crystal	symmetry	system	theory	cell volume per atom [Å3/atom]
Hg2Zn3STe4	R3m	-	PBEsol	28.7
orthorhombic CSe	Pnma	-	rev-vdW-DF2	25.7
tetragonal SrNiCoSn2	P4/nmm	-1% (001) biaxial strain	CHGNet 0.3.0 (machine-learned potential)	20.7
orthorhombic NiOBr	Pmmn	-	r2SCAN+rVV10	16.0